Computed values

[r2SCAN+rVV10] RbRhPuS3 [P2_1/m]: sizes of spin moments (with spin-orbit coupling, Rh) = 0.27 μB, sizes of spin moments (with spin-orbit coupling, Pu) = 4.15 μB
[DFT (r2SCAN)] RbUOsO6 [Imma]: sizes of spin moments (with spin-orbit coupling, Os) = 0.94 μB, net spin moment (with spin-orbit coupling) = 0.06 μB per formula unit